Crystal & Symmetry & System & Functional & Remark & Result \\
\hline
inward hydrogen diffusion at NiAl(100) (Al-terminated) & - & θ_H = 10.6 nm⁻² (7 atoms/cell), least-bound adatom, IS: lowest on-surface minimum, FS: lowest subsurface minimum at depth ≤ 2.15 Å, rest of the adlayer still adsorbed & BEEF-vdW on rescaled rev-vdW-DF2 geometries & not checked against measurements & overall barrier (without zero-point energy) 0.75 eV \\
pristine Al(111) & - & band of the Al-N stretch of N bonded to Al and two C (mixed with the symmetric N-C stretch of CH3 bonded to N; one mode per cell) at the reacting site after the step Hf(NMe2)4 → Hf(NMe2)3* + NMe2*, 1.1 nm² per periodic cell & rev-vdW-DF2 & the product may have lower forms & mean length of the stretching bonds 1.847 Å \\
amorphous In-Ga-Zn oxide (In:Ga:Zn = 2:3:1) & - & O atom (bonded to 2 In, 1 Ga and 1 Zn; 2.74 Å from the defect) at an O vacancy holding one H (charge +1; as H on metal; the missing O was bonded to 1 In, 1 Ga and 1 Zn; nearest metals In at 1.7 Å, Zn at 2.1 Å, Ga at 2.4 Å, In at 3.2 Å and In at 3.4 Å) & LAK on r2SCAN geometries & such values missed their lab check; a learned potential made the glass; includes a lasting rearrangement of the glass & quadrupole coupling C_Q of ¹⁷O -2.29 MHz \\
amorphous In-Ga-O with In:Ga = 1:2 & - & Ga atom (bonded to 5 O; 2.57 Å from the defect) at interstitial H (charge -1; as a hydroxyl; nearest metals Ga at 2.5 Å, Ga at 2.6 Å, In at 2.8 Å, In at 3.0 Å and In at 3.1 Å) & HSE06 on r2SCAN geometries & such values missed their lab check; a learned potential made the glass; metals trap two of the electrons, and in HSE06 such forms are almost never as stable as charge +1; includes a lasting rearrangement of the glass & quadrupole coupling C_Q of ⁷¹Ga 27.3 MHz \\
the reaction Si3H8* → SiH3SiH2SiH2* + H* on Ni-terminated δ-Ni2Si(100) (axes b < a < c) precovered with 2.9 CH2CHCH2 per nm² & - & 1.05 nm² cell & harmonic transition-state theory on r2SCAN+rVV10//rev-vdW-DF2 & the same calculation in rev-vdW-DF2 missed its lab check on clean surfaces' barriers; the layer rearranges into a higher form than its reference, and a lower one may exist; an adsorbate has partly split; it may split as it lands & log10 of the forward rate constant in s⁻¹ (200 °C) 9.8; log10 of the forward rate constant in s⁻¹ (300 °C) 10.4; log10 of the forward rate constant in s⁻¹ (400 °C) 10.8 \\
MoO2Br2(ads) → MoOBr2(ads) + O(ads) on Mo3Si(110) (Si termination, Si precoverage 8.9 nm⁻²) & - & slab cell with a surface area of 1.35 nm² & harmonic transition-state theory on r2SCAN+rVV10//rev-vdW-DF2 & the same calculation in rev-vdW-DF2 missed its lab check on clean surfaces' barriers; may be too fast, as any rise to the separated fragments isn't counted & log10 of the forward rate constant in s⁻¹ (200 °C) 8.9; log10 of the forward rate constant in s⁻¹ (300 °C) 9.6; log10 of the forward rate constant in s⁻¹ (400 °C) 10.1; log10 of the reaction probability per collision from the gas (300 °C) 0.0 \\
ordered Ga0.75Al0.25P & P-43m & Pb at the Ga position, ordered alloy & DFT (r2SCAN) & - & distance from the Pb atom to its nearest neighbour, P (charge -1) 2.71 Å; displacement of the Pb atom from the lattice site (charge -1) 0.30 Å \\
shorted capacitor of monoclinic (P21/c) Hf0.5Zr0.5O2 (001) between Ni(001) electrodes & - & 8 cation planes thick, ordered alloy, clamped to the polar phase's lattice, twofold axis a along the polar phase's long axis, fcc Ni strained to fit the film, abrupt single-domain model & r2SCAN+rVV10 & not checked against measurements & out-of-plane zero-field polarization of the structure in the film's middle (counted from cubic fluorite) 0.0 μC/cm²; electric displacement field in the film's middle 0.0 μC/cm²; out-of-plane strain in the film's middle (relative to the bulk at the same in-plane lattice) 0.3 % \\
clean α-Al2O3(1-102) slab & - & surface Al atom (bonded to 5 O, and to Cl of the adsorbate; 0.3 Å below the adsorbate-free surface's top heavy atom) beside intact adsorbed HfCl4, adsorbed at a surface density of 0.82 × 10¹⁴ per cm² & PBEsol ΔSCF on r2SCAN+rVV10 geometries & its lab check passed, but had no case like this & core-level Al 2p3/2 binding-energy shift (relative to the substrate's own line) 0.42 eV \\
gaseous ScCl2(OtBu) & - & name: (tert-butoxo)dichloroscandium & ωB97M-V without VV10//ωB97X-D3(BJ) & - & dipole moment 3.81 D \\
orthorhombic Pca2₁ Hf0.5Zr0.5O2 & - & lattice-matched to the polar phase's (101) plane under +3% biaxial strain, own minimum-energy orientation, cation disorder from a single Hf16Zr16O64 SQS & DFT (r2SCAN) & not checked against measurements & energy relative to the polar Pca21 film 0.0 meV per formula unit \\
H-adsorbed NbN(100) (θ = 7.7 H/nm², initially adsorbate-free surface) & - & 0.78 nm² slab cell & r2SCAN+rVV10 & a rebuilt layer, which a real surface needn't reach & mean Bader charge before the modification (surface Nb bonded to 1 H of the added atoms) 1.77 e; mean Bader charge after the modification (surface Nb bonded to 1 H of the added atoms) 1.66 e; mean length of the intact back bonds to N before the modification (surface Nb bonded to 1 H of the added atoms) 2.195 Å; mean length of the intact back bonds to N after the modification (surface Nb bonded to 1 H of the added atoms) 2.195 Å \\
baddeleyite-type HfO2 & - & Zr-Cu pair (Zr_Hf–Cu_i), charge +2, spin 1/2, about C1 symmetry, nucleus: Zr with 7 O at 2.04 to 2.26 Å, part of the defect, 3.8 Å from the atom with the most spin & PBEsol on HSE06 geometries & hardly checked against measurements for such a metal; the isotropic part lacks core polarization & axial ⁹¹Zr hyperfine coupling b (A∥ = a + 2b) -0.96 MHz \\
(110) surface of NiF2 & - & reaction Ni* + F* + HBr(g) → NiBr* + HF(g) at a top Ni atom (originally bonded to 5 F), 1.20 nm² slab cell & rev-vdW-DF2//r2SCAN+rVV10 & not checked against measurements; a state may be metastable; its electronic state is in doubt & reaction energy of the ligand's uptake -0.19 eV \\
third intermediate in the aqueous oxidation of the Si-H bond of SiH2(NH2)-H (a cluster model of hydrogen-rich nitride or polysilazane) by HO2⁻ & - & 3 further explicit waters, etchant at 1 mol/L, multistep oxidation; at this point: adduct & B3LYP-D4/C-PCM & - & Si-H distance (bond to the leaving group) 1.522 Å \\
Ru & P63/mmc & randomly placed Hf atoms on Ru sites, 3.1 per 100 lattice sites, atoms at rest, averaged over directions & LDA + Kubo-Greenwood on PBEsol geometries & - & residual resistivity 13.1 μΩ cm; residual resistivity per defect concentration 4.2 μΩ cm per % of sites \\